GGA-PBE run on RuCoSi4 (P4/mmm), pressurized to 8 GPa finished: mean atomic volume = 13.3 Å³ per atom
GGA-PBEsol run on BaSc2SnO6 (P4/mmm) finished: crystal density = 5.449 g/cm3, average nearest-neighbor distance = 2.179 Å, unit cell dimension a = 4.079 Å, c-axis length = 8.095 Å, avg. NN distance at the Sc site (6 neighbors) = 2.041 Å
PET-OMat-S (machine-learned potential) run on Cu3TaSe3S (R3m) finished: mean atomic volume = 22.7 Å³ per atom
WC run on AlSc4N5 (I4/m), +1.5% [001] uniaxial strain finished: calculated bandgap energy = 0.21 eV
r²SCAN run on Co3Ge2 (P-6m2) finished: N(E) within ~0.2 eV of EF = 0.876 states/eV per atom, spin polarization near the Fermi level = -55.77 %, highest spin moment of any atom = 1.344 μ_B
GGA-PBEsol run on Cs4CdAsP (R3m) finished: calculated bandgap energy = 0.65 eV
r²SCAN run on Li4CrF7 (F-43m) finished: highest spin moment of any atom = 2.880 μ_B
r²SCAN run on Co4HfZrSi4 (C2/m), +2% biaxial strain parallel to (010), zero out-of-plane strain finished: N(E) within ~0.2 eV of EF = 0.454 states/eV per atom, strain energy Es = 15.07 meV per atom, average in-plane stress (σxx + σyy)/2 (tensile > 0) = 8.700 GPa
LDA run on GaB3N2P2 (Pmm2) finished: hole effective mass mh* harmonically averaged over directions = 0.400 m₀
PET-MAD-S 1.6+D3(BJ) (machine-learned potential) run on Se3Cl2 (P2_1/c), -2.4% [100] uniaxial strain finished: mean atomic volume = 25.9 Å³ per atom
GGA-PBE run on Mg3ZnO4 (C2/m), +1.5% biaxial strain in the (001) plane finished: mean atomic volume = 9.9 Å³ per atom
PET-MAD-S 1.6+D3(BJ) (machine-learned potential) run on GaAlAsSb (R3m), +2% biaxial strain in the (0001) plane, other dimensions held (remark: without LO-TO splitting) finished: top zone-centre optical mode = 327 cm^-1
GGA-PBEsol run on SrRu2As2 (I4/mmm) finished: N(E) within ~0.2 eV of EF = 0.370 states/eV per atom
r2SCAN+D3(BJ) run on ZrReS2Te2 (P-6m2), pressurized to 0.5 GPa finished: calculated bandgap energy = 0.00 eV
PBE+D3 run on Sb2Si3O9 (P6_3/m) finished: mean atomic volume = 13.9 Å³ per atom
HSE06@PBE run on monoclinic NaOH, +0.8% [001] uniaxial strain finished: calculated minimum vertical band gap = 4.562 eV
LDA run on Fe3Co2Ni (P4/mmm) finished: E_f = 0.07 eV per atom
r²SCAN run on TaVSe5 (Pm) (remark: doubtful) finished: conduction-band effective mass = 2.68 m₀
GGA-PBEsol run on Al2NbRu3 (P4/mmm) finished: lowest optical-branch frequency at the BZ center (negative for an imaginary mode) = 100.4 cm^-1
GGA-PBE run on Pb2HgB2O6 (R-3m) finished: mean atomic volume = 13.9 Å³ per atom
vdW-DF-cx run on AuCuSn8 (C222), +0.8% [010] uniaxial strain finished: strain energy Es = 0.225 meV per atom, uniaxial stress σ (positive in tension) = 0.285 GPa
GGA-PBE run on PbAl2TiO6 (P4/mmm) finished: unit cell dimension a = 3.708 Å, c-axis length = 7.468 Å, crystal density = 6.548 g/cm3, average nearest-neighbor distance = 1.987 Å, distance from lead to the closest atom in its first coordination shell = 2.622 Å, distance from Pb to its farthest first-shell neighbor = 2.841 Å
LDA run on NiCu (Cmmm) finished: avg. Fermi velocity vF = 3.290 10⁵ m/s
PBE+D3(BJ) run on AuBiSe2 (P3m1) finished: mean atomic volume = 28.8 Å³ per atom